Calculated properties

formula; symmetry; case; measured; functional; remark; result
LaPdAuSn₂; #129; uniaxial [110] strain of +1.5%, laterally clamped; -; r²SCAN; -; "density of states within about 0.2 eV of the Fermi energy 0.398 states/eV per atom; E(ε) − E(0) 1.880 meV per atom; uniaxial stress (+ tensile, − compressive) 1.742 GPa"
CaOsFeP₂; #119; -; -; TM; -; density of states within about 0.2 eV of the Fermi energy 0.415 states/eV per atom
Ti₅Ru₃; #229; -; -; mBEEF; -; "density of states within about 0.2 eV of the Fermi energy 0.491 states/eV per atom; spin polarisation in the vicinity of the Fermi level 18.43 %; largest local spin magnetic moment μ_spin 1.323 μ_B"
VPd5Si; P4/mmm; on the lattice of TiPd5Si; -; LDA+SOC; -; "density of states within about 0.2 eV of the Fermi energy 0.802 states/eV per atom; largest local spin magnetic moment μ_spin 1.294 μ_B; magnitude of the largest atomic orbital magnetic moment 0.024 μ_B"
Tl₂PBi; #122; +3% shear deformation between [001] and [110]; -; HSE; -; density of states within about 0.2 eV of the Fermi energy 0.046 states/eV per atom
TiCuPt₃Al; #38; -; -; WC; -; density of states within about 0.2 eV of the Fermi energy 0.593 states/eV per atom
Al₂TaC₂; #71; -; -; HSE; -; density of states within about 0.2 eV of the Fermi energy 0.246 states/eV per atom
Pb₂FeNbO₆; #225; uniaxial [110] strain of +2.4%, laterally clamped; unstrained PbFe0.5Nb0.5O3 (alloy, rhombohedral perovskite, R3): ordered moment 2.55 μB (polycrystal, for Fe, 4.2 K, neutron diffraction); GGA-PBEsol; not the ground state; "density of states within about 0.2 eV of the Fermi energy 0.146 states/eV per atom; spin polarisation in the vicinity of the Fermi level 3.94 %; largest local spin magnetic moment μ_spin 3.945 μ_B; E(ε) − E(0) 4.749 meV per atom; uniaxial stress (+ tensile, − compressive) 5.703 GPa"
CoPt2Cu2Al; Fmm2; at 3 GPa; -; DFT-LDA; -; "density of states within about 0.2 eV of the Fermi energy 0.834 states/eV per atom; spin polarisation in the vicinity of the Fermi level -26.46 %; largest local spin magnetic moment μ_spin 0.875 μ_B"
Li₃In; #139; -; -; r²SCAN; -; "density of states within about 0.2 eV of the Fermi energy 0.377 states/eV per atom; Fermi-surface average of vF 8.993 10⁵ m/s; Hill shear modulus 15.40 GPa; Young's modulus E in the Hill approximation 38.50 GPa; elastic tensor component C11 55.66 GPa; elastic tensor component C12 -0.31 GPa"
Sr3Zn4Si2; C2/m; +0.75% biaxial strain in the (001) plane; -; r²SCAN; -; "density of states within about 0.2 eV of the Fermi energy 0.440 states/eV per atom; E(ε) − E(0) 0.673 meV per atom; ⟨σ∥⟩ (tension positive) 0.792 GPa"
Ba2PdNiSb2; P-6m2; -; -; rev-vdW-DF2; -; "density of states within about 0.2 eV of the Fermi energy 0.886 states/eV per atom; spin polarisation in the vicinity of the Fermi level -10.27 %; largest local spin magnetic moment μ_spin 0.153 μ_B"
NbTa₂Pt₂Al₄; #21; under 4 GPa pressure; -; r2SCAN+SOC; -; density of states within about 0.2 eV of the Fermi energy 0.739 states/eV per atom
TiNiSi4; F222; on the lattice of TiNiGe4; -; r²SCAN; -; density of states within about 0.2 eV of the Fermi energy 0.523 states/eV per atom
ordered Mn₃Si₀.₅Ge₀.₅C; #121; under biaxial strain of +2% in the (001) plane; -; GGA-PBEsol; doubtful; "density of states within about 0.2 eV of the Fermi energy 0.533 states/eV per atom; spin polarisation in the vicinity of the Fermi level -0.13 %; largest local spin magnetic moment μ_spin 1.600 μ_B; E(ε) − E(0) 13.09 meV per atom; ⟨σ∥⟩ (tension positive) 9.726 GPa"
Fe₅Ga; #65; -; -; mBEEF; -; "density of states within about 0.2 eV of the Fermi energy 0.576 states/eV per atom; spin polarisation in the vicinity of the Fermi level -36.43 %; largest local spin magnetic moment μ_spin 2.717 μ_B"